{"formula": "the reaction AlH(CH3)2* → Al(CH3)2* + H* on Al/Ni-terminated NiAl(110) precovered with 1.2 iPr-amd per nm²", "case": "1.64 nm² cell, iPr-amd: N,N'-diisopropylacetamidinate", "xc": "r2SCAN+rVV10//rev-vdW-DF2", "remark": "the same calculation in rev-vdW-DF2 missed its lab check on clean surfaces' barriers", "activation barrier from the adsorbed reactant [eV]": 0.05, "reverse activation barrier from the separately adsorbed products [eV]": 0.28, "energy of the transition state relative to the gas-phase reactant [eV]": -1.93}
{"formula": "the reaction Al(N(CH3)2)(CH3)* → Al(N(CH3)2)* + CH3* on Al-terminated D023-ZrAl3(110)", "xc": "optB88-vdW//rev-vdW-DF2", "remark": "the same calculation in rev-vdW-DF2 missed its lab check", "activation barrier from the adsorbed reactant [eV]": 0.81}